First-principles data

With r2SCAN+rVV10, we obtain for CeTh₃Bi₄ [Cmmm] a distance between the nearest thorium and bismuth atoms of 3.23 Å and a distance between the nearest cerium and bismuth atoms of 3.24 Å.

Calculations on CsFeI₃ [C2/c] with r2SCAN+U+rVV10 shifted to the HSE06 gap yield a direct absorption edge (α = 1 μm⁻¹) of 3.47 eV, a calculated excess of the optical onset over the energy gap of 0.15 eV, a direct absorption edge (α = 10 μm⁻¹) of 3.81 eV, an α_dir(589 nm) of 0.00 per μm and a theoretical maximum power conversion efficiency of a 0.5 μm thick solar cell from direct absorption of 1.2 %.

With r2SCAN+rVV10, we obtain for Cs₃LaPm₂S₆ [C2/m] a Bader volume averaged over Cs sites of 36.7 Å³, a Bader volume averaged over La sites of 21.4 Å³, a Bader volume averaged over Pm sites of 18.9 Å³ and a Bader volume averaged over S sites of 33.8 Å³.

With r²SCAN, we obtain for Pd₃BiTe [P2/m] a real part of the relative permittivity at 633 nm of -3.8 and an imaginary part of the dielectric constant at a wavelength of 633 nm of 16.

Calculations on VTcSe₄ [Cm] with r2SCAN+rVV10 yield a Bader volume averaged over V sites of 9.1 Å³, a Bader volume averaged over Tc sites of 14.2 Å³ and a Bader volume averaged over Se sites of 24.6 Å³.

Calculations on LaTc₂Al₂B [P4/mmm] with r²SCAN yield a ħω_p (intraband, unscreened) of 3.26 eV, a lowest principal unscreened plasma frequency of 3.18 eV, a ħω of the lowest plasmon of 15.57 eV, a LSPR quality factor −ε′/ε″ (λ = 633 nm) of 0.25, a solar absorptance of an opaque sample of 47 % and a luminous transmittance of a 10 nm thick film of 41 %.

Calculations on La₃Ir₄Zn₇ [C2/m] with r²SCAN yield a distance between the nearest iridium and zinc atoms of 2.46 Å, a NN Zn–Zn separation of 2.65 Å and a distance between the nearest lanthanum and iridium atoms of 2.88 Å.

Calculations on Sr2ZnAl2 [Immm] with r²SCAN yield an E_form of -0.2 eV atom⁻¹.

With r²SCAN, we obtain for BaGaSiH [P3m1] an energy separation between the two highest valence bands of 0.02 eV.

With r²SCAN, we obtain for Ca₈Pt₂Ag [Cm] a bulk modulus B_0 of 28 GPa.

Calculations on CaRu₂Zn₂C [P4/mmm] with r²SCAN yield an interband imaginary permittivity ε″ at 3 eV of 12 and an interband imaginary permittivity ε″ at 5 eV of 5.8.

With r²SCAN, we obtain for CoPd3 [R-3m] a magnetisation μ_0M of 0.63 T and a spin polarization at the Fermi level of -62 %. As measured, CoPd3 (phase not stated) has a saturation moment per atom of 0.84 μB.

Calculations on Mg₁₁Ag₄Zn₉ [Cmmm] with r²SCAN yield a Bader volume averaged over Mg sites of 6.4 Å³, a Bader volume averaged over Ag sites of 27.7 Å³ and a Bader volume averaged over Zn sites of 26.8 Å³.

Calculations on C₁₅H₁₆ClCuN₃O₂ [P1̄] with r2SCAN+rVV10 yield a number of electrons in occupied 2p states per C atom of 2.7, a barycentre of the filled part of the C 2p band referenced to the valence band edge E_v of -5.28 eV, a number of electrons in occupied 2p states per O atom of 4.6, a barycentre of the filled part of the O 2p band referenced to the valence band edge E_v of -4.17 eV, a number of electrons in occupied 3p states per Cl atom of 5.7 and a barycentre of the filled part of the Cl 3p band referenced to the valence band edge E_v of -1.86 eV.

Calculations on Sr₂RhIrZn₆ [R3̄m] with r²SCAN yield a calculated bandgap energy of 0.0 eV.

With r²SCAN, we obtain for W6Fe6C [Fd-3m] an E_form of 0.0 eV atom⁻¹.